## InGa2S3 in C2/c
r²SCAN+rVV10 results
net spin moment: 0.00 μB/atom

## orthorhombic HfRh in Pmma
DFT-r2SCAN results
net spin moment: 0.00 μB/atom

## tetragonal ordered CdTe0.5Se0.25S0.25 in I-4
r²SCAN+rVV10 results
net spin moment: 0.00 μB/atom

## rhombohedral Mg3Ni(O2)4 in R-3
r²SCAN+U results
net spin moment: 0.00 μB/atom